DFT results

1. CoCuMnZn (space group F-43m): r²SCAN reflectance trough wavelength 430 nm, reflectance at the dip minimum 35 %
2. Cl6MgPuTl (space group P-31c): r2SCAN+U mean atomic volume 31.3 Å^3/atom